Calculated properties

the reaction Ir(cod)Cp(g) + 5/4 CH3CH(CH3)OH(g) → Ir(s) + 13/8 cod(g) + 5/4 CH3C(CH2)OH(g), cod: 1,5-cyclooctadiene by CCSD(T) with measured sublimation enthalpies → reaction enthalpy at 298 K 1.04 eV
overall reaction MoF₅(g) + (5/3) SiH₃CH₃(g) → Mo(s) + (5/3) SiF₃CH₃(g) + (5/2) H₂(g) by ωB97M(2) with measured sublimation enthalpies (remark: the same calculation in ωB97M-V missed its lab check) → reaction enthalpy at 298 K -7.51 eV
reaction Rh(hfac)(CO)2(g) + 2 CH3CH2OH(g) → Rh(s) + 2 CH2CO(g) + 3/2 C2H2(g) + 4 CO(g) + 6 HF(g), hfac: hexafluoroacetylacetonate by ωB97M(2) with measured sublimation enthalpies (remark: the same calculation in ωB97M-V missed its lab check) → reaction enthalpy at 298 K 5.74 eV
reaction Ru(cymene)(chd)(g) + 2 CH3CH2OH(g) → Ru(s) + C6H6(g) + 2 CH3CHO(g) + 5 C2H4(g), chd: 1,3-cyclohexadiene, cymene: p-cymene by ωB97M(2) with measured sublimation enthalpies (remark: the same calculation in ωB97M-V missed its lab check) → reaction enthalpy at 298 K 4.33 eV
the reaction Co(acac)2(g) + 2 SiH4(g) → CoSi2(s) + 2 CH3CCH(g) + C2H4(g) + 2 CO(g) + 3 H2(g) + 2 H2O(g), acac: acetylacetonate by ωB97M(2) with measured sublimation enthalpies and rev-vdW-DF2's formation energy of the solid (remark: the same calculation in ωB97M-V missed its lab check) → reaction enthalpy at 298 K 3.39 eV
reaction 2 RuCl2(CO)3(g) + 13/3 SiH3N(CH3)2(g) → Ru2Si3(s) + 4/3 SiHCl3(g) + 13/3 CH3NCH2(g) + 6 CO(g) + 8 H2(g) by ωB97M(2) with measured sublimation enthalpies and rev-vdW-DF2's formation energy of the solid (remark: the same calculation in ωB97M-V missed its lab check) → reaction enthalpy at 298 K 1.97 eV
reaction Ti(CH3CH(CH3)O)4(g) + 2/3 Si3H8(g) → TiSi2(s) + 4 CH3C(CH3)O(g) + 14/3 H2(g) by ωB97M-V with measured sublimation enthalpies and rev-vdW-DF2's formation energy of the solid (remark: this method missed its lab check) → reaction enthalpy at 298 K 3.81 eV
reaction 2 Co(iPr-dad)2(g) + 9 Al(N(CH3)2)3(g) → Co2Al9(s) + 14 CH3CHCH2(g) + 35 HCN(g) + 71/2 H2(g) + 9 CH4(g), iPr-dad: 1,4-diisopropyl-1,4-diazabutadiene by ωB97M(2) with measured sublimation enthalpies and rev-vdW-DF2's formation energy of the solid (remark: the same calculation in ωB97M-V missed its lab check) → reaction enthalpy at 298 K 56.70 eV
the reaction NbH3Cp2(g) + 43/12 SiH2I2(g) → NbSi2(s) + 19/12 SiI4(g) + 10/3 CH3CCH(g) + 3 H2(g) + 5/6 HI(g) by ωB97M-V with measured sublimation enthalpies and rev-vdW-DF2's formation energy of the solid (remark: this method missed its lab check) → reaction enthalpy at 298 K 3.19 eV
the reaction Ru(acac)3(g) + SiH3N(CH3)2(g) → RuSi(s) + 6/5 CH2CCCCH2(g) + CH3NCH2(g) + 3 CH3CHO(g) + 3 CO(g) + 41/10 H2(g), acac: acetylacetonate by ωB97M(2) with measured sublimation enthalpies and rev-vdW-DF2's formation energy of the solid (remark: the same calculation in ωB97M-V missed its lab check) → reaction enthalpy at 298 K 8.42 eV
reaction 3 Mo(PF3)6(g) + 2 Si2Cl6(g) → Mo3Si(s) + 3 SiCl4(g) + 18 PF3(g) by ωB97M-V with measured sublimation enthalpies and rev-vdW-DF2's formation energy of the solid (remark: this method missed its lab check) → reaction enthalpy at 298 K 5.01 eV
the reaction MoF6(g) + 7/2 SiH3Cl(g) → MoSi2(s) + 3/2 SiF4(g) + 7/2 H2(g) + 7/2 HCl(g) by ωB97M(2) with measured sublimation enthalpies and rev-vdW-DF2's formation energy of the solid (remark: the same calculation in ωB97M-V missed its lab check) → reaction enthalpy at 298 K -7.41 eV
the reaction Ti(CH3)2Cp2(g) + 3 [Al(CH3)2Cl]2(g) + 13/2 H2(g) → Al3Ti(s) + 3 Al(CH3)Cl2(g) + 2 CpH(g) + 11 CH4(g) by ωB97M(2) with measured sublimation enthalpies and rev-vdW-DF2's formation energy of the solid (remark: the same calculation in ωB97M-V missed its lab check) → reaction enthalpy at 298 K -1.69 eV
reaction Sc(MeCp)3(g) + 3 Al(CH3)3(g) → Al3Sc(s) + 9/2 cyclo[C(CH2)CHCHCHCH](g) + 21/2 H2(g) by ωB97M-V with measured sublimation enthalpies and rev-vdW-DF2's formation energy of the solid (remark: this method missed its lab check) → reaction enthalpy at 298 K 11.30 eV
reaction 3/2 Al(CH3CH(CH2)CH3)3(g) + CoCp2(g) → CoAl(s) + 1/2 AlCp(g) + 3/2 CpH(g) + 3/2 CH3CH(CH3)CH3(g) + 3 CH3C(CH2)CH3(g) by ωB97M(2) with measured sublimation enthalpies and rev-vdW-DF2's formation energy of the solid (remark: the same calculation in ωB97M-V missed its lab check) → reaction enthalpy at 298 K 1.18 eV
the reaction Ti(N(CH3)2)2Cl2(g) + 5/4 Al(CH3)3(g) → TiAl(s) + 1/4 Al(CH3)Cl2(g) + 2 CH3NCH2(g) + 3/2 CH3Cl(g) + 2 CH4(g) by ωB97M-V with measured sublimation enthalpies and rev-vdW-DF2's formation energy of the solid (remark: this method missed its lab check) → reaction enthalpy at 298 K 3.01 eV
reaction 3 IrF6(g) + 19/2 SiH3N(CH3)2(g) → Ir3Si5(s) + 9/2 SiF4(g) + 19/2 HN(CH3)2(g) + 19/2 H2(g) by CCSD(T) with measured sublimation enthalpies and rev-vdW-DF2's formation energy of the solid → reaction enthalpy at 298 K -51.28 eV